solid Al2(NMe2)4(Me)2, molecular crystal, space group P21/c, 4 formula units per primitive cell, hypothetical packing copied from the Ga analogue, an ordered model of a disordered crystal / rev-vdW-DF2 / lowest optic mode frequency at the Brillouin-zone centre: 23 cm^-1
solid Pr(C2H12B2N)3 (C2H12B2N has SMILES [BH3-][N+]([BH3-])(C)C), polymeric chains, space group P21/c, 4 formula units in the primitive cell / rev-vdW-DF2 / lowest optic mode frequency at the Brillouin-zone centre: 24 cm^-1
solid C3H6AsN (SMILES C[As](C)C#N), P-1 molecular crystal with 2 formula units in the primitive unit cell / rev-vdW-DF2 (remark: the crystal's vibrations may need more k-points) / lowest optic mode frequency at the Brillouin-zone centre: 43 cm^-1